r2SCAN run on Gd3Si5 on diamond(110) finished: γ_int = 3.47 J m-2
r2SCAN+rVV10 with dielectric-dependent hybrid r2SCAN band edges run on film of ZnTe (110) on InGaAs₂ (112) [zincblende (110)], fit 2 (remark: not checked against measurements) finished: valence band step from InGaAs₂ to ZnTe = -0.34 eV, conduction band step from InGaAs₂ to ZnTe = 1.37 eV